Simulation summary

According to r2SCAN shifted to the HSE06 gap, Nb2O5 (space group C2) has a RI at 589 nm (along b) of 2.34, a 589 nm refractive index along an indicatrix axis inclined at 9° to a of 2.51 and a refractive index n for 589 nm light polarised almost normal to the a–b plane of 2.70. In experiments on Nb2O5 (B, C2/c), the refractive index is 2.64 (at 632.8 nm).
According to r2SCAN+U shifted to the HSE06 gap, La$_{4}$LiNiO$_{8}$ (space group Cmmm) has a refractive index along the a axis at 589 nm of 2.18, a RI at 589 nm (along b) of 2.19 and an index of refraction for c-polarized light (589 nm) of 2.18.
At the r2SCAN shifted to the HSE06 gap level, Al2SnO4F2 (space group Pnma) shows a refractive index along the a axis at 589 nm of 1.69, a RI at 589 nm (along b) of 1.68 and an index of refraction for c-polarized light (589 nm) of 1.70.
At the r2SCAN shifted to the HSE06 gap level, O$_{8}$P$_{2}$RaTi (space group C2/m) shows a n (λ = 589 nm, E at 23° to c) of 1.79, a RI at 589 nm (along b) of 1.80 and a 589 nm refractive index along an indicatrix axis inclined at 27° to a of 1.85.
At the r2SCAN shifted to the HSE06 gap level, In2(TeO3)3 (space group Pnma) shows a refractive index along the a axis at 589 nm of 2.09, a RI at 589 nm (along b) of 2.17 and an index of refraction for c-polarized light (589 nm) of 2.20.
At the r2SCAN+rVV10 shifted to the HSE06 gap level, As$_{2}$PtRb$_{2}$ (space group Cmcm) shows a refractive index along the a axis at 589 nm of 3.48, a RI at 589 nm (along b) of 3.66 and an index of refraction for c-polarized light (589 nm) of 4.38.
According to r2SCAN+rVV10 shifted to the HSE06 gap, C4H6N7NaO2 (space group P21/c) has a RI at 589 nm (along b) of 1.58, a 589 nm refractive index along an indicatrix axis inclined at 12° to a of 1.79 and a n (λ = 589 nm, E at 12° to c) of 1.84.
According to r2SCAN shifted to the HSE06 gap, Gd2S3-type O$_{3}$Y$_{2}$ (space group Pnma) has a refractive index along the a axis at 589 nm of 2.04, a RI at 589 nm (along b) of 2.09 and an index of refraction for c-polarized light (589 nm) of 2.05. Measurements on O3Y2 (Ia-3) find a refractive index of 1.92 (at 589 nm). Measurements on O3Y2 (cubic, Ia-3) find a refractive index of 1.93 (at 589 nm).
According to r2SCAN shifted to the HSE06 gap, Y2Mg3UN6 (space group C2/m) has a refractive index at 589 nm normal to the ab plane of 2.60, a RI at 589 nm (along b) of 2.73 and a refractive index along the a axis at 589 nm of 2.74.
According to r2SCAN+rVV10 shifted to the HSE06 gap, Ca8As5Br (space group I-4) has an ordinary refractive index at 589 nm of 3.30 and an index of refraction for c-polarized light (589 nm) of 3.39.
According to r2SCAN+rVV10 shifted to the HSE06 gap, Lu(OH)2Cl (space group Pnma) has a refractive index along the a axis at 589 nm of 1.87, a RI at 589 nm (along b) of 1.87 and an index of refraction for c-polarized light (589 nm) of 1.82.
According to r2SCAN+rVV10 shifted to the HSE06 gap, FrLiS (space group P4/nmm) has an ordinary refractive index at 589 nm of 2.18 and an index of refraction for c-polarized light (589 nm) of 2.17.
According to r2SCAN shifted to the HSE06 gap, Ca2RhSnO6 (space group P21/c) has a n (λ = 589 nm, E at 3° to c) of 1.32, a RI at 589 nm (along b) of 1.45 and a refractive index at 589 nm nearly normal to the bc plane of 3.31.
According to r2SCAN+rVV10 shifted to the HSE06 gap, UI3Cl (space group C2/m) has a n (λ = 589 nm, E at 29° to c) of 2.34, a 589 nm refractive index along an indicatrix axis inclined at 18° to a of 2.45 and a RI at 589 nm (along b) of 2.51.
According to r2SCAN shifted to the HSE06 gap, H$_{8}$KN$_{4}$Yb (space group C2/c) has a n (λ = 589 nm, E at 57° to c) of 1.58, a RI at 589 nm (along b) of 1.62 and a 589 nm refractive index along an indicatrix axis inclined at 27° to a of 1.63.
According to r2SCAN+U shifted to the HSE06 gap, NiPdAlF6 (space group C2/c) has a n (λ = 589 nm, E at 28° to c) of 1.50, a RI at 589 nm (along b) of 1.51 and a 589 nm refractive index along an indicatrix axis inclined at 23° to a of 1.52.
At the r2SCAN+rVV10 shifted to the HSE06 gap level, Cl$_{8}$KNaY$_{2}$ (space group P2/m) shows a 589 nm refractive index along an indicatrix axis inclined at 34° to a of 1.66, a RI at 589 nm (along b) of 1.71 and a n (λ = 589 nm, E at 37° to c) of 1.73.
According to r2SCAN+U shifted to the HSE06 gap, NaCo(CO3)(SO4) (space group P1) has a refractive index n for 589 nm light polarised nearly perpendicular to (010) of 1.61, a 589 nm refractive index along an indicatrix axis inclined at 16° to a of 1.77 and a n (λ = 589 nm, E at 12° to c) of 2.27.
At the r2SCAN shifted to the HSE06 gap level, AgIrS$_{2}$ (space group R$\bar{3}$m) shows an ordinary refractive index at 589 nm of 3.59 and an index of refraction for c-polarized light (589 nm) of 4.03.
At the r2SCAN shifted to the HSE06 gap level, Li$_{3}$PuS$_{6}$Y$_{2}$ (space group C2/m) shows a refractive index n for 589 nm light polarised almost normal to the a–b plane of 2.25, a RI at 589 nm (along b) of 2.42 and a 589 nm refractive index along an indicatrix axis inclined at 6° to a of 2.42.
At the r2SCAN+rVV10 shifted to the HSE06 gap level, Cl$_{4}$H$_{2}$ScY (space group P$\bar{6}$m2) shows an ordinary refractive index at 589 nm of 2.15 and an index of refraction for c-polarized light (589 nm) of 1.96.
According to r2SCAN shifted to the HSE06 gap, Ba2SrTeO6 (space group R-3) has an ordinary refractive index at 589 nm of 1.90 and an index of refraction for c-polarized light (589 nm) of 1.89.
At the r2SCAN+rVV10 shifted to the HSE06 gap level, SrCl$_{2}$·2H$_{2}$O (space group C2/c) shows a 589 nm refractive index along an indicatrix axis inclined at 12° to a of 1.66, a RI at 589 nm (along b) of 1.67 and a n (λ = 589 nm, E at 28° to c) of 1.71. Experimentally, it has a refractive index of 1.594 (at 589 nm).
At the r2SCAN+rVV10 shifted to the HSE06 gap level, C$_{16}$H$_{18}$Cl$_{2}$N$_{4}$ (space group P$\bar{1}$) shows a n (λ = 589 nm, E at 34° to c) of 1.57, a refractive index at 589 nm in a direction 16° from the b axis of 1.81 and a 589 nm refractive index along an indicatrix axis inclined at 49° to a of 1.92.